Computed values

LiYbAg2Sb2 [P-3m1], +3% biaxial strain in the (0001) plane, other dimensions held
functional: SevenNet-l3i5 (machine-learned potential)
elastic strain energy: 13.47 meV per atom
average in-plane normal stress (+ tensile, − compressive): 2.990 GPa

Ca3SnF2 [Cmcm, #63], external pressure of 1.5 GPa
functional: DFT-PBEsol
calculated minimum direct band gap: 1.058 eV

CuAuInSn2 [P3m1, #156]
functional: PET-OMat-S (machine-learned potential)
remark: without LO-TO splitting
highest phonon wavenumber at q = 0 (without LO–TO splitting): 173 cm-1

Ca5Mg [C2/m, #12]
functional: BEEF-vdW
DOS within ~0.2 eV of E_F: 1.146 states/eV per atom

C14H24N2NiO15P4 [C2/c], at 4 GPa
functional: r2SCAN+rVV10
remark: without LO-TO splitting
highest phonon wavenumber at q = 0 (without LO–TO splitting): 3488 cm-1

Ag5Au2 [I4/mmm, #139]
functional: DFT-PBEsol
DOS within ~0.2 eV of E_F: 0.286 states/eV per atom
G_VRH: 35.10 GPa
Hill-averaged Young's modulus: 96.82 GPa
second-order elastic constant C11: 186.7 GPa
second-order elastic constant C12: 88.08 GPa
second-order elastic constant C13: 123.8 GPa

Y4PdAl3 [Pmm2]
functional: PET-OMat-S (machine-learned potential)
bulk modulus B_0: 63 GPa

BaNiPb2 [Cmcm]
functional: DFT-r2SCAN
atomic volume: 28.3 Å³/atom

MgGe2 [P6/mmm, #191]
functional: WC
atomic volume: 18.9 Å³/atom

MnFeCo2Ni4 [Pmm2, #25], -4.5% (001) biaxial strain, out-of-plane dimension fixed
functional: DFT (LDA)
DOS within ~0.2 eV of E_F: 1.214 states/eV per atom
DOS spin polarization near E_F: 12.97 %
max. atomic spin moment m_s: 2.638 μB

Pb3BeS4 [P4/mmm, #123]
functional: PET-MAD-S 1.6 (machine-learned potential)
ΔE_f: -0.52 eV atom⁻¹

Y2TeS [R3m]
functional: BEEF-vdW
ΔE_f: -1.70 eV atom⁻¹

Ba3Sr5Ti8O24 [P4/mmm, #123], (110) in-plane biaxial strain of -1.5%
functional: rigid-ion Morse (force field)
atomic volume: 12.1 Å³/atom

Gd4GeAsSe2 [P2/m, #10]
functional: PET-OMat-S (machine-learned potential)
remark: without LO-TO splitting
highest phonon wavenumber at q = 0 (without LO–TO splitting): 180 cm-1

Ba3Sr3Zn2CdGa3 [Imm2, #44], cell parameters taken from Ba3Sr3Zn2CdSn3
functional: AM05
DOS within ~0.4 eV of E_F: 0.747 states/eV per atom

CdGd3O [R-3m, #166]
functional: DFT-r2SCAN
second-order elastic constant C33: 135.5 GPa
second-order elastic constant C44: 50.03 GPa
maximum zone-centre vibrational frequency of the computational cell: 365.1 cm-1
max. atomic spin moment m_s: 7.112 μB
Poisson's ratio (Voigt–Reuss–Hill average): 0.251
aggregate compressional wave velocity V_P: 3.990 km s⁻¹

KTmSe2 [R-3m]
functional: SevenNet-l3i5 (machine-learned potential)
G_VRH: 21.68 GPa
Hill-averaged Young's modulus: 54.53 GPa
second-order elastic constant C11: 73.73 GPa
second-order elastic constant C12: 21.68 GPa
second-order elastic constant C13: 21.88 GPa
second-order elastic constant C33: 60.35 GPa

MnNi2 [C2/m], +0.75% uniaxial strain along [010]
functional: N12
DOS within ~0.4 eV of E_F: 1.206 states/eV per atom
max. atomic spin moment m_s: 2.933 μB

Ru2Co5Ni [I4/mmm]
functional: DFT-HSE06
remark: doubtful: the cell isn't fully relaxed
DOS within ~0.2 eV of E_F: 0.378 states/eV per atom
DOS spin polarization near E_F: -41.97 %
max. atomic spin moment m_s: 2.287 μB

TiAlPt10P2 [I4/mmm, #139]
functional: DFT-r2SCAN
atomic volume: 15.1 Å³/atom

In4Al2P5As [P3m1, #156]
functional: GFN1-xTB (tight binding)
second-order elastic constant C44: 22.33 GPa
Poisson's ratio (Voigt–Reuss–Hill average): 0.329
hardness (Vickers, empirical estimate): 3.802 GPa
aggregate compressional wave velocity V_P: 4.867 km s⁻¹
speed of sound (shear waves, polycrystal): 2.457 km s⁻¹
Debye temperature (elastic): 281.8 K

CsRbPdH4 [I-4m2, #119]
functional: DFT-HSE06
calculated minimum direct band gap: 3.769 eV

NbCdI4 [C2/m, #12]
functional: PET-MAD-S 1.6 (machine-learned potential)
remark: doubtful: it includes the strain energy of another functional's geometry
ΔE_f: -0.57 eV atom⁻¹

Ga5AlSb3As3 [P3m1, #156]
functional: MACE-MPA-0 (machine-learned potential)
bulk modulus B_0: 52 GPa

BaY2Se3 [P-3m1, #164], P-3m1 configuration
functional: SevenNet-0 (machine-learned potential)
atomic volume: 28.3 Å³/atom

HfNi2Si2 [I4/mmm], -0.5% uniaxial strain along [110]
functional: SG4
atomic volume: 13.2 Å³/atom

TiWCo6 [Fm-3m, #225]
functional: DFT-PBEsol
atomic volume: 11.0 Å³/atom

UWB4 [Cmmm, #65]
functional: AM05+SOC
magnetic moment: 0.06 Bohr magnetons per atom

MgY [Pm-3m, #221], cell parameters taken from MgLa
functional: HSE12+SOC
bulk modulus B_0: 26 GPa
experimental value: unstrained MgY (Pm-3m): bulk modulus = 42 GPa (Voigt average from measured stiffnesses)

L21 UNi2In, (001) in-plane biaxial strain of +3.6%
functional: DFT-PBEsol
frequency of the lowest Γ-point optical mode (negative values denote imaginary frequencies): -64.96 cm-1

KAsN2 [Fd-3m, #227]
functional: PET-OMAD-S (machine-learned potential)
ΔE_f: 0.36 eV atom⁻¹

Nb8Mo [I4/mmm, #139]
functional: PBEsol+DMFT
calculated band gap: 0.00 eV